Calculated properties

r2SCAN predicts that an aluminum–sulfur defect pair (Al_{Si}–S_{O}) in alpha-quartz SiO₂ (charge state +2, C1 symmetry) has a mean Al–O distance (defect Al to 2 O neighbours) of 1.686 Å and a net spin magnetic moment of 1 μ_B.